HfSnS3 (space group R-3) | HSE06+D3 | magnetic moment 0.0 μ_B/atom